Calculated properties

formula; symmetry; functional; result
rhombohedral Tl2AgCo3F12; R-3m, rhombohedral; r2SCAN+U; "mean Bader basin volume (Tl) 30.2 Å³; mean Bader basin volume (Ag) 18.1 Å³; mean Bader basin volume (Co) 7.2 Å³; mean Bader basin volume (F) 13.8 Å³"
tetragonal LaCoPO; P4/nmm, tetragonal; r²SCAN; "mean Bader basin volume (La) 19.1 Å³; mean Bader basin volume (Co) 12.4 Å³; mean Bader basin volume (P) 21.0 Å³; mean Bader basin volume (O) 12.9 Å³"
orthorhombic SrPdAu; Imma, orthorhombic; r²SCAN; "mean Bader basin volume (Sr) 18.2 Å³; mean Bader basin volume (Pd) 21.8 Å³; mean Bader basin volume (Au) 24.1 Å³"
monoclinic CaLa2ScTe4; P2/m, monoclinic; r2SCAN+rVV10; "mean Bader basin volume (Ca) 14.1 Å³; mean Bader basin volume (La) 24.9 Å³; mean Bader basin volume (Sc) 13.3 Å³; mean Bader basin volume (Te) 42.4 Å³"
beta-In2S3; -; r²SCAN; "mean Bader basin volume (In) 16.4 Å³; mean Bader basin volume (S) 29.2 Å³"
Ni3Rh3Ir2; C2/m; r²SCAN; "mean Bader basin volume (Ni) 10.3 Å³; mean Bader basin volume (Rh) 13.7 Å³; mean Bader basin volume (Ir) 15.3 Å³"
tetragonal LaCu2Ga2; P4/nmm, tetragonal; r²SCAN; "mean Bader basin volume (La) 21.9 Å³; mean Bader basin volume (Cu) 16.7 Å³; mean Bader basin volume (Ga) 18.2 Å³"
orthorhombic YNiSn2; Cmcm, orthorhombic; r²SCAN; "mean Bader basin volume (Y) 17.5 Å³; mean Bader basin volume (Ni) 16.9 Å³; mean Bader basin volume (Sn) 26.5 Å³"
orthorhombic K2SnHBr5; Cmc21, orthorhombic; r2SCAN+rVV10; "mean Bader basin volume (K) 21.1 Å³; mean Bader basin volume (Sn) 23.9 Å³; mean Bader basin volume (H) 5.2 Å³; mean Bader basin volume (Br) 39.6 Å³"
hexagonal LaMn6As4; P-6m2, hexagonal; r²SCAN; "mean Bader basin volume (La) 20.9 Å³; mean Bader basin volume (Mn) 13.2 Å³; mean Bader basin volume (As) 23.1 Å³"
NaNb4(PO4)6; R-3; r²SCAN; "mean Bader basin volume (Na) 9.6 Å³; mean Bader basin volume (Nb) 9.9 Å³; mean Bader basin volume (P) 2.8 Å³; mean Bader basin volume (O) 16.6 Å³"
rhombohedral K3Sc3HfS8; R-3m, rhombohedral; r²SCAN; "mean Bader basin volume (K) 21.1 Å³; mean Bader basin volume (Sc) 10.2 Å³; mean Bader basin volume (Hf) 12.3 Å³; mean Bader basin volume (S) 31.2 Å³"
hexagonal Sr2Au3Al6; P-62m, hexagonal; r²SCAN; "mean Bader basin volume (Sr) 18.4 Å³; mean Bader basin volume (Au) 36.8 Å³; mean Bader basin volume (Al) 14.6 Å³"
monoclinic RbBeSnBr5; C2/c, monoclinic; r2SCAN+rVV10; "mean Bader basin volume (Rb) 29.9 Å³; mean Bader basin volume (Be) 2.2 Å³; mean Bader basin volume (Sn) 23.9 Å³; mean Bader basin volume (Br) 41.1 Å³"
Sr4SbAsI2; P2/m; r2SCAN+rVV10; "mean Bader basin volume (Sr) 21.5 Å³; mean Bader basin volume (Sb) 55.5 Å³; mean Bader basin volume (As) 48.5 Å³; mean Bader basin volume (I) 54.5 Å³"
hexagonal CaSc3; P-6m2, hexagonal; r²SCAN; "mean Bader basin volume (Ca) 19.6 Å³; mean Bader basin volume (Sc) 28.6 Å³"